crystal	case	theory	remark	result
α-cristobalite SiO₂(101) surface with 4.9 single silanol groups per nm²	I atom (bonded to In; accepting an H bond from O; one of 3 alike) of intact adsorbed InI3, surface coverage 0.61 nm⁻²	PBEsol ΔSCF on r²SCAN+rVV10 geometries	its lab check passed, but had no case like this	BE(I 3d5/2) relative to E_vac of the surface prior to adsorption (single-line experimental calibration) 625.53 eV
bare NiSi(010), in the setting Pnma, whose b is the shortest axis	I atom (bonded to Si) of intact adsorbed SiI4, coverage 0.89 per nm²	r²SCAN ΔSCF on r²SCAN+rVV10 geometries	its lab check passed, but had no case like this; the thin slab distorts; the surface is metastable, as it has a lower form; partly dissociated, with a bond stretched by over 18%; at best metastable, as a reacted form is lower; a charge-transfer final state, so the main line may lie higher	BE(I 3d5/2) relative to the Fermi edge with single-line experimental calibration 619.72 eV
OH-terminated m-ZrO₂(1̄11) (4.5 bridging OH nm⁻²)	I atom (bonded to Zr of the surface; accepting 2 H bonds from O) of reacted HI (split into I (on Zr) and H (on O)), surface coverage 0.75 nm⁻²	PBEsol ΔSCF on r²SCAN+rVV10 geometries	its lab check passed, but had no case like this; other products may be lower	BE(I 3d5/2) relative to E_vac of the surface prior to adsorption (single-line experimental calibration) 623.79 eV
hydroxylated (0001) surface of hexagonal La₂O₃ with 10.0 OH groups per nm²	I atom (in H2ISi; bonded to Si) of reacted SiH2I2 (split into H2ISi (on O) and I (on La)), surface coverage 0.83 nm⁻²	HSE06 ΔSCF on r²SCAN+rVV10 geometries	its lab check passed, but had no case like this; one of several forms of this termination; the surface is metastable, as it has a lower form; other products may be lower; a little less sure, as it converged slowly	BE(I 3d5/2) relative to E_vac of the surface prior to adsorption (single-line experimental calibration) 623.88 eV